r²SCAN+rVV10 predicts that the P interstitial (P_i) in B1 lead sulphide has a Bader charge on P for defect charge state q = +3 of 0.97 e and a Bader charge on P for defect charge state q = -1 of -0.22 e.